Calculated properties

WSSe, sheet; DFT (PBE) (remark: doubtful); ionisation energy: 5.8 eV
WMoS4, sheet; r2SCAN meta-GGA; ionisation energy: 6.0 eV
thortveitite-type indium disilicate (1 1 0) surface, 10.5 Å slab; DFT (PBE); ionisation energy: 7.2 eV
rhombohedral lanthanum aluminate (11-20) surface, 10.7 Å slab; DFT (PBEsol); ionisation energy: 6.3 eV
In₂AlAs₃ (1 0 0) surface [I-4m2], 6.4 Å slab; PBE0@PBE; ionisation energy: 5.7 eV
indium antimonide, (110) thin film, about 9 Å thick, with arsenic in place of the outermost antimony; PBEsol+D3(BJ); ionisation energy: 4.7 eV
CdI2-type hafnium disulfide, 2D form, 3-layer slab; PBE+D3(BJ); ionisation energy: 6.3 eV
Sn₄SeS₃ [Pm], 2D form, 2-layer slab; rev-vdW-DF2 (remark: doubtful); ionisation energy: 4.4 eV